the reaction AlBr2Cl* → AlBr2* + Cl* on Al/Sc-terminated Al3Sc(111) | harmonic transition-state theory on optB88-vdW//rev-vdW-DF2 (remark: the same calculation in rev-vdW-DF2 missed its lab check on barriers) | log10 of the forward rate constant in s⁻¹ at 200 °C: 10.3 | log10 of the forward rate constant in s⁻¹ at 300 °C: 10.7 | log10 of the forward rate constant in s⁻¹ at 400 °C: 10.9 | base-10 logarithm of the per-site reverse rate constant in s⁻¹ at 300 °C and unit coverages: 9.7 | log₁₀ of the surface reaction probability per collision from the gas phase at 300 °C: 0.0
formation of CH3NCH2* and an adsorbed hydrogen atom from N(CH3)2* on silicon-terminated C49-type TiSi2(021) (Miller indices for a < c < b) | harmonic transition-state theory on optB88-vdW//rev-vdW-DF2 (remark: the same calculation in rev-vdW-DF2 missed its lab check on barriers) | log10 of the forward rate constant in s⁻¹ at 200 °C: -0.6 | log10 of the forward rate constant in s⁻¹ at 300 °C: 1.8 | log10 of the forward rate constant in s⁻¹ at 400 °C: 3.4 | base-10 logarithm of the per-site reverse rate constant in s⁻¹ at 300 °C and unit coverages: 3.9
reaction Co(EtCp)2* → Co(EtCp)* + (EtCp)* on Al/Co-terminated CoAl(110) | harmonic transition-state theory on rev-vdW-DF2 (remark: this method missed its lab check on barriers; DFT didn't follow the whole path) | log10 of the forward rate constant in s⁻¹ at 200 °C: 1.4 | log10 of the forward rate constant in s⁻¹ at 300 °C: 3.4 | log10 of the forward rate constant in s⁻¹ at 400 °C: 4.9 | base-10 logarithm of the per-site reverse rate constant in s⁻¹ at 300 °C and unit coverages: -9.3 | log₁₀ of the surface reaction probability per collision from the gas phase at 300 °C: -1.2
CHCHCHCHCH* + O* → CHCHCHCHC* + OH* step on the (0001) surface of Ru | harmonic transition-state theory on rev-vdW-DF2 (remark: this method missed its lab check on barriers) | common logarithm of the rate constant of the forward reaction in s⁻¹ per site, at 200 °C and unit coverages: -0.4 | common logarithm of the rate constant of the forward reaction in s⁻¹ per site, at 300 °C and unit coverages: 2.0 | common logarithm of the rate constant of the forward reaction in s⁻¹ per site, at 400 °C and unit coverages: 3.7 | base-10 logarithm of the per-site reverse rate constant in s⁻¹ at 300 °C and unit coverages: 3.9